Simulation summary

Q: What does WC give for the (101) surface of NaBi [P4/mmm] (16.9 Å film) (remark: doubtful)?
A: The electronic density of states near the Fermi level (within about 0.2 eV) is 0.380 states/eV per atom.

Task: estimate the PBEsol result for Sc3InN4 [P2/c, monoclinic].
Answer: calculated maximum gap around the Fermi energy 1.051 eV and calculated energy separation between the highest filled and lowest empty states 1.051 eV

Q: What does PBE give for the (11-20) surface of CuPt-ordered In2PAs [R3m] (8.5 Å film) (remark: doubtful: it includes the strain energy of another functional's geometry)?
A: The surface energy is 0.48 J m-2.

Q: What does PBE give for ZnCd3Se2STe [Pm, monoclinic]?
A: The energy relative to the composition-weighted average of Cd4Se2STe and Zn4Se2STe in their Pmm2 forms is 6.533 meV/atom.

Q: What does r2SCAN give for the (001) surface of W2MoSi6 [C222, orthorhombic] (6.6-Å-thick slab)?
A: The mean nearest-neighbor separation is 2.512 angstrom, the geometric slab thickness excluding atomic radii is 4.495 angstrom and the separation of the closest pair of atoms is 2.443 angstrom.

Q: What does PBEsol give for the (10-11) surface of Al2S3 [R-3c, rhombohedral] (5.0-Å-thick slab)?
A: The valence band maximum below the vacuum level is 6.16 eV.

Task: estimate the MACE-MPA-0 (machine-learned potential) result for Na3LiSb2Nb2O12 [R3, rhombohedral].
Answer: cell volume per atom 11.9 Å³ per atom

Task: estimate the LDA+U result for the (110) surface of Cs2NaFeF6 [Fm-3m, cubic] (6.1-Å-thick slab).
Answer: magnetic moment 0.50 μ_B/atom

Q: What does SCAN give for a scandium atom occupying a lutetium lattice site in LuAu2In [Fm-3m, cubic] (25% Sc doping)?
A: The electronic density of states near the Fermi level (within about 0.4 eV) is 0.343 states/eV per atom.

Q: What does SevenNet-0 (machine-learned potential) give for PtPdSi2 [Pmn2_1, orthorhombic]?
A: The formation energy per atom is -0.62 eV per atom.

Q: What does rev-vdW-DF2 give for WTiMoS6 [P3m1, trigonal]?
A: The incompressibility is 60 GPa.

Task: estimate the r2SCAN result for the (101) surface of Th3Ge2 [P4/mbm] (7.3 Å film).
Answer: mean nearest-neighbor separation 2.899 angstrom, geometric slab thickness excluding atomic radii 6.186 angstrom and separation of the closest pair of atoms 2.581 angstrom

Task: estimate the r2SCAN result for the (001) surface of TaAl12 [Im-3, cubic] (7.7-Å-thick slab).
Answer: WF 4.24 eV

Task: estimate the PBE result for CoMg3ZnO5 [Imm2].
Answer: largest local magnetic moment (spin contribution) 2.554 Bohr magnetons and energy relative to the composition-weighted average of CoZn4O5 and CoMg4O5 in their Immm forms -5.277 meV/atom

Q: What does PBEsol give for the (001) surface of rock-salt RbCl [Fm-3m] (6.5 Å film)?
A: The surface energy is 0.11 J m-2.

Q: What does PBE give for Si4N4SO [Cm, monoclinic]?
A: The calculated maximum gap around the Fermi energy is 4.606 eV and the calculated energy separation between the highest filled and lowest empty states is 4.606 eV.